Task: estimate the harmonic transition-state theory on optB88-vdW//rev-vdW-DF2 result for the elementary step CHCHCCHCCH* + O* → CHCCHCCHC* + OH* on Rh(100) (remark: the same calculation in rev-vdW-DF2 missed its lab check on barriers).
Answer: 200 °C forward rate constant per site at unit coverages, log10(k/s⁻¹) 0.5, 300 °C forward rate constant per site at unit coverages, log10(k/s⁻¹) 2.6, 400 °C forward rate constant per site at unit coverages, log10(k/s⁻¹) 4.1 and log10(k_rev/s⁻¹) at 300 °C, per site at unit coverages 3.2